First-principles data

Zr3Ru2Si4 (C2/m, No. 12), (010) slab, 8.0 Å film by r²SCAN → work function 4.31 eV